First-principles data

C (Fd-3m), Mg on C's site next to interstitial H, charge 0, spin 1/2, about Cs symmetry, nucleus: C with 4 C at 1.47 to 1.56 Å, 1.47 Å from the atom with the most spin, mean of 2 alike by PBEsol on HSE06 geometries → A_iso(¹³C) -8.01 MHz, ¹³C anisotropic hyperfine parameter b (A∥ = a + 2b) 2.19 MHz, Voronoi spin population of the atom 0.014 electrons
4H-silicon carbide, S-on-C substitution complexed with a vanadium-on-Si substitution, 4H polytype, charge +1, spin 1, on the quasi-cubic site of C and the quasi-cubic site of Si, about C3v symmetry, nucleus: C with 4 Si at 1.87 to 1.89 Å, 4.05 Å from the atom with the most spin, mean of 6 alike by PBEsol on HSE06 geometries → A_iso(¹³C) 4.29 MHz, ¹³C anisotropic hyperfine parameter b (A∥ = a + 2b) 0.54 MHz, Voronoi spin population of the atom 0.008 electrons